Simulation summary

SnC3Si12 [P3m1] | GGA-PBEsol | density of states within about 0.4 eV of the Fermi level 0.141 states/eV per atom | energy of mixing from SnSi3 and CSi3 in the P3m1 structure 40.94 meV/atom
HfZrSnSe6 [P3m1], As substituting for Se (site 6 of 6), 1 in 24 | GGA-PBE (remark: doubtful) | net spin moment of the cell 0.278 μB | largest spin moment on one atom 0.065 μB